DFT results

## chalcopyrite CuAlS2, +2% biaxial strain in the (110) plane
DFT (r2SCAN) results
lattice constant a: 5.307 Å
lattice constant c: 10.68 Å
density: 3.418 g/cm³
mean distance to the nearest neighbour: 2.283 Å
shortest distance from Cu to its first shell of neighbours: 2.321 Å
longest distance from Cu to its first shell of neighbours: 2.337 Å
observed: unstrained CuAlS2 (I-42d): density = 3.45 g/cm³; unstrained CuAlS2 (chalcopyrite, I-42d): a = 5.323, c = 10.44 Å (298 K)

## Ba3CaRu2O9 (P-3m1)
DFT (PBEsol) results
density of states within about 0.4 eV of the Fermi level: 0.584 states/eV per atom

## ZrPt2SSe5 (No. 156), on the lattice of VPt2SSe5
rev-vdW-DF2 results
calculated band gap: 0.00 eV

## Sc2TaFe (Imm2)
hybrid DFT (HSE06) results
density of states within about 0.2 eV of the Fermi level: 0.390 states/eV per atom
mean Fermi velocity: 4.416 10⁵ m/s
shear modulus (Hill average): 81.29 GPa
Young's modulus (Hill average): 198.2 GPa
Poisson's ratio (Hill average): 0.219
longitudinal speed of sound in a polycrystal: 5.490 km/s

## PbTiH4 (R-3m)
HISS results
remark: without LO-TO splitting
top optical phonon: 1600 cm-1

## YIn2Ga2N5 (Immm), on the lattice of ScIn2Ga2N5
DFT (r2SCAN) results
mean distance to the nearest neighbour: 2.165 Å
mean distance from the Y site to its 6 nearest neighbours: 2.326 Å

## NaRuFeP2 (F222), F222 order
LAK results
remark: doubtful: it includes the strain energy of another functional's geometry
energy of formation: -0.38 eV/atom

## Ti3ZnIn2 (No. 123)
SG4 results
bulk modulus: 113 GPa

## Al6AsP5 (No. 8), +2% uniaxial strain along [001], other dimensions held
LAK results
mean electron mass: 0.35 m_e

## FeRh2Zn (P4/mmm)
PET-OMat-S (machine-learned potential) results
lowest optical phonon at the zone centre (negative if imaginary): 133.4 cm⁻¹

## Co2In3 (No. 164)
PBEsol+SOC results
density of states within about 0.2 eV of the Fermi level: 0.942 states/eV per atom
largest spin moment on one atom: 0.361 μB
largest orbital moment on one atom, in size: 0.038 μB

## HfPdRuGa (F-43m)
rMS-RPBEl results
volume: 15.6 Å³/atom

## Ni12AlAgCu2 (No. 2), +3% biaxial strain in the (010) plane
DFT (r2SCAN) results
lattice constant a: 4.450 Å
lattice constant b: 6.487 Å
lattice constant c: 6.850 Å
density: 8.765 g/cm³
mean distance to the nearest neighbour: 2.439 Å
shortest distance from Ag to its first shell of neighbours: 2.536 Å

## Ag2ScAlO4 (No. 166)
DFT (r2SCAN) results
energy of formation: -2.31 eV/atom

## Cd2Mg6S5Te3 (No. 156), +0.5% biaxial strain in the (0001) plane
DFT (PBEsol) results
volume: 26.8 Å³/atom

## C3H6N8 (No. 2), at 3 GPa
rVV10 results
calculated smallest direct gap: 3.770 eV

## IrGe (No. 216)
DFT (r2SCAN) results
calculated band gap: 0.00 eV
observed: IrGe (phase not stated): band gap = 0 eV (a metal, no gap)

## W2Nb3Ni (No. 47)
optB88-vdW results
density of states within about 0.2 eV of the Fermi level: 0.872 states/eV per atom

## UPdSb2 (P4/nmm)
mBEEF results
net moment: 0.00 μB/atom

## CaFeRhP2 (No. 22), I-4m2 order
PET-OMat-S (machine-learned potential) results
volume: 15.2 Å³/atom

## HfFe4Al8 (No. 139), at 5 GPa
hybrid DFT (HSE06) results
net moment: 0.65 μB/atom

## Co2NiIn2 (No. 160)
DFT (r2SCAN) results
density of states within about 0.2 eV of the Fermi level: 0.615 states/eV per atom
spin polarisation near the Fermi level: -56.64 %
largest spin moment on one atom: 1.850 μB

## WRu6Ti5 (No. 65)
vdW-DF2 results
density of states within about 0.4 eV of the Fermi level: 0.834 states/eV per atom

## CsK2AsO4 (No. 121), +1% uniaxial strain along [110], other dimensions held
hybrid DFT (HSE06) results
mean electron mass: 0.43 m_e

## Ag2CoNiAl4 (No. 99), on the lattice of Ru2CoNiAl4
rVV10 results
density of states within about 0.2 eV of the Fermi level: 0.295 states/eV per atom
spin polarisation near the Fermi level: -8.49 %
largest spin moment on one atom: 0.622 μB

## Cd3Be5S4Se4 (No. 156), at 16 GPa
DFT (PBEsol) results
volume: 16.2 Å³/atom

## Ca6W2N6O (No. 148), at 3 GPa
DFT (PBEsol) results
hole mass (harmonic mean over directions): 0.843 m_e
median energy of the optical transitions: 4.772 eV

## V4IrNi3 (No. 166)
DFT (PBEsol) results
volume: 12.3 Å³/atom

## Pt3NiZn (No. 63), spins alternating (001) planes
DFT (PBEsol) results
volume: 13.7 Å³/atom

## Mg7Se5Te2 (No. 160), -1% uniaxial strain along [11-20]
PET-OMat-S (machine-learned potential) results
volume: 28.9 Å³/atom

## C4H4TlI3N2 (No. 2)
PET-MAD-S 1.6+D3(BJ) (machine-learned potential) results
remark: without LO-TO splitting
top optical phonon: 3176 cm-1

## TaW3Se8 (No. 187)
HSEsol results
calculated band gap: 0.00 eV